| Formula | Space group | Functional | min. optical phonon freq. at Γ (imag. as negative) [cm^-1] |
|---|---|---|---|
| CoAl₂ | I4/mmm | PET-OMat-S (machine-learned potential) | 218.6 |
| PdNi | Pmmn | PBE | 110.1 |
| MgZnSe2 | P63mc | MACE-MPA-0 (machine-learned potential) | 35.57 |
| Al₄N₃P | P3m1 | PET-MAD-S 1.6 (machine-learned potential) | 117.2 |